{"formula": "HfZr₅In₃N₃", "sg": "No. 8", "xc": "r2SCAN+rVV10+SOC", "formation energy per atom [eV per atom]": -1.25}
{"formula": "rocksalt gallium(II) telluride", "case": "strained +4.5% in shear between [001] and [110]", "xc": "PET-MAD-S 1.6 (machine-learned potential)", "strain energy per atom [meV atom⁻¹]": 4.079, "shear stress [GPa]": 1.144}